formula, space group, theory, result
Sc₃Sb₂Te, "Immm, no. 71", r2SCAN+rVV10, field gradient Vzz (Sb) 1.03 ×10²¹ V/m²; field gradient's asymmetry (Sb) 0.50; quadrupole coupling size (Sb) 13.5 MHz; highest NQR line (Sb) 3.89 MHz; field gradient Vzz (Te) -2.29 ×10²¹ V/m²; field gradient's asymmetry (Te) 0.11
RbPbCuCl₄, "P2₁/m, no. 11", r2SCAN+rVV10, field gradient Vzz (Cu) 3.04 ×10²¹ V/m²; field gradient's asymmetry (Cu) 0.99; quadrupole coupling size (Cu) 16.2 MHz; highest NQR line (Cu) 9.31 MHz
RbAgPuSeS₂, "P2₁/m, no. 11", r2SCAN+rVV10, field gradient Vzz (Se) -13.3 ×10²¹ V/m²; field gradient's asymmetry (Se) 0.28
Ca₃Ni₂O₆, "I4/mmm, no. 139", r2SCAN+U, field gradient Vzz (Ni) -0.94 ×10²¹ V/m²; field gradient's asymmetry (Ni) 0.00; quadrupole coupling size (Ni) 3.69 MHz; highest NQR line (Ni) 1.85 MHz
CaMgAg₆, "Pmm2, no. 25", DFT-r2SCAN, field gradient Vzz (Ca) 0.61 ×10²¹ V/m²; field gradient's asymmetry (Ca) 0.49; quadrupole coupling size (Ca) 0.605 MHz; highest NQR line (Ca) 0.126 MHz; field gradient Vzz (Mg) 0.24 ×10²¹ V/m²; field gradient's asymmetry (Mg) 0.01
SrCe₂PN₅, "I4/mcm, no. 140", DFT-r2SCAN, field gradient Vzz (Sr) -5.22 ×10²¹ V/m²; field gradient's asymmetry (Sr) 0.00; quadrupole coupling size (Sr) 38.5 MHz; highest NQR line (Sr) 6.42 MHz; field gradient Vzz (P) -1.55 ×10²¹ V/m²; field gradient's asymmetry (P) 0.00
TaV₂WMo₅, "Cmc2₁, no. 36", DFT-r2SCAN, field gradient Vzz (Ta) -3.86 ×10²¹ V/m²; field gradient's asymmetry (Ta) 0.87; quadrupole coupling size (Ta) 296 MHz; highest NQR line (Ta) 58.3 MHz; field gradient Vzz (W) 2.71 ×10²¹ V/m²; field gradient's asymmetry (W) 0.12
Ti3Pt4Zn2, C2/m, DFT-r2SCAN, field gradient Vzz (Zn) -3.27 ×10²¹ V/m²; field gradient's asymmetry (Zn) 0.51; quadrupole coupling size (Zn) 9.65 MHz; highest NQR line (Zn) 2.77 MHz
La₂Pd₆Ge, "R3̄m, no. 166", DFT-r2SCAN, field gradient Vzz (La) -0.74 ×10²¹ V/m²; field gradient's asymmetry (La) 0.00; quadrupole coupling size (La) 3.69 MHz; highest NQR line (La) 0.790 MHz; field gradient Vzz (Pd) 10.4 ×10²¹ V/m²; field gradient's asymmetry (Pd) 0.78
La₂PdZn₄Si₃, "P4̄m2, no. 115", DFT-r2SCAN, field gradient Vzz (La) -5.91 ×10²¹ V/m²; field gradient's asymmetry (La) 0.58; quadrupole coupling size (La) 29.5 MHz; highest NQR line (La) 6.09 MHz; field gradient Vzz (Pd) -3.74 ×10²¹ V/m²; field gradient's asymmetry (Pd) 0.00
Ba₂Mn₂TiSi₂O₉(PO₄), "P1̄, no. 2", r2SCAN+U, field gradient Vzz (Ti) 6.03 ×10²¹ V/m²; field gradient's asymmetry (Ti) 0.29; quadrupole coupling size (Ti) 36.0 MHz; highest NQR line (Ti) 7.65 MHz; field gradient Vzz (P) -1.00 ×10²¹ V/m²; field gradient's asymmetry (P) 0.37
La₂Rh₃Si, "R3̄m, no. 166", DFT-r2SCAN, field gradient Vzz (La) 12.0 ×10²¹ V/m²; field gradient's asymmetry (La) 0.00; quadrupole coupling size (La) 59.9 MHz; highest NQR line (La) 12.8 MHz; field gradient Vzz (Rh) 11.0 ×10²¹ V/m²; field gradient's asymmetry (Rh) 0.55
Y2ZrCu, P4/mmm, DFT-r2SCAN, field gradient Vzz (Cu) -1.65 ×10²¹ V/m²; field gradient's asymmetry (Cu) 0.00; quadrupole coupling size (Cu) 8.78 MHz; highest NQR line (Cu) 4.39 MHz
Ca₅B₃N₆, "Im3̄m, no. 229", DFT-r2SCAN, field gradient Vzz (B) -3.68 ×10²¹ V/m²; field gradient's asymmetry (B) 0.00; quadrupole coupling size (B) 3.61 MHz; highest NQR line (B) 1.80 MHz; field gradient Vzz (N) -1.90 ×10²¹ V/m²; field gradient's asymmetry (N) 0.00
CoNi₁₄Ga, "Amm2, no. 38", DFT-r2SCAN, field gradient Vzz (Co) -3.30 ×10²¹ V/m²; field gradient's asymmetry (Co) 0.63; quadrupole coupling size (Co) 33.5 MHz; highest NQR line (Co) 6.88 MHz; field gradient Vzz (Ga) -0.46 ×10²¹ V/m²; field gradient's asymmetry (Ga) 0.09
SrGe(BO₃)₂, "R3̄, no. 148", DFT-r2SCAN, field gradient Vzz (Sr) -6.21 ×10²¹ V/m²; field gradient's asymmetry (Sr) 0.00; quadrupole coupling size (Sr) 45.8 MHz; highest NQR line (Sr) 7.63 MHz; field gradient Vzz (Ge) 0.74 ×10²¹ V/m²; field gradient's asymmetry (Ge) 0.00